DFT results

crystal; system; functional; remark; TS C···H distance (bond cleavage) [Å]; magnitude of the imaginary vibrational wavenumber at the saddle point, slab kept rigid [cm^-1]; net adsorbate charge at the transition state from Bader analysis [e]; zero-point vibrational energy correction to the forward reaction barrier [eV]
CH₃CH₂CH₂CH₃(ads) → CH₃CH₂CH₂CH₂(ads) + H(ads) on the Ir(100) surface; -; rev-vdW-DF2; -; 1.47; 853; 0.06; -0.10
the reaction CH2CHCHCH2* → CH2CHCCH2* + H* on Rh(211) precovered with 5.6 O per nm²; 1.07 nm² cell; rev-vdW-DF2; "the layer rearranges into a higher form than its reference, and a lower one may exist; the search may have missed a lower arrangement of the layer"; 1.57; 853; -0.19; -0.22